Simulation summary

| Crystal | Space group | Method | C$_{44}$ [GPa] | Poisson's ratio (Voigt–Reuss–Hill average) | Longitudinal sound speed in the polycrystalline material [km/s] | S-wave velocity of the polycrystalline material [km/s] | Debye temperature Θ$_{D}$ from the average sound velocity [K] |
|---|---|---|---|---|---|---|---|
| Mg$_{6}$Y$_{2}$Zr | No. 191 | PET-OMat-S (machine-learned potential) | 21.53 | 0.237 | 5.073 | 2.980 | 337.3 |
| Pb$_{3}$Sn$_{2}$Se$_{4}$Te | No. 160 | PBEsol | 48.41 | 0.257 | 3.485 | 1.994 | 216.0 |